Simulation summary

r2SCAN+U run on orthorhombic GaMnCaO4 (space group Pmc21) finished: maximum atomic magnetic moment μ_max = 3.40 Bohr magnetons, magnetic polarization J = 0.00 T, energy advantage of parallel spin alignment over the best alternative arrangement = -38 meV per magnetic atom
r²SCAN run on orthorhombic Ir3CoTc4 (space group Amm2) finished: crystallographic density D_x = 15.58 g cm⁻³, cohesive energy (E_coh) = 6.61 eV per atom, density of states at the Fermi level = 0.621 per eV per atom